{"formula": "HfMoSb4", "sg": "Cm", "xc": "r²SCAN+rVV10", "density [g/cm³]": 9.24, "energy above competing phases [meV/atom]": -5, "cohesive energy [eV/atom]": 4.24, "states at Fermi level [per eV per atom]": 0.08}
{"formula": "ZrRhSn", "sg": "P-62c", "xc": "r2SCAN meta-GGA", "volume [Å³/atom]": 19}
{"formula": "GeSi7", "sg": "P-43m", "xc": "r²SCAN+rVV10", "net moment [μB/atom]": 0.0}
{"formula": "GeO4Ti", "sg": "I4_1md", "xc": "r2SCAN meta-GGA", "volume [Å³/atom]": 10}